O vacancy with added H near the interface of HfO2/SiO2 on Si(001) (model 2), a-SiO2 region, 1.0 Å from interface 1 (top face of Si(001) facing SiO2) by HSE06 (remark: one site in one model; not checked against measurements) → energy gained by binding H, relative to interstitial H 2.7 Å into a-SiO2, for EF at the Si valence-band edge -0.27 eV, hydrogen binding energy relative to the interstitial 2.7 Å inside amorphous SiO2, with the Fermi level at the middle of the Si band gap (positive if bound) -0.15 eV, E_bind(H) referenced to H interstitial 2.7 Å deep in a-SiO2, EF = EC of Si, positive for binding -0.41 eV